baddeleyite-type HfO2, substitutional F on the O site paired with substitutional Zr on the Hf site, charge 0, spin 1/2, on the O site with 3 Hf at a mean 2.08 Å, about C1 symmetry, nucleus: Hf with 7 O at 2.05 to 2.28 Å, 3.57 Å from the atom with the most spin | r2SCAN on HSE06 geometries (remark: hardly checked against measurements for such a metal; the isotropic part lacks core polarization) | Hf-177 isotropic HFCC: 5.10 MHz | ¹⁷⁷Hf anisotropic hyperfine parameter b (A∥ = a + 2b): 0.38 MHz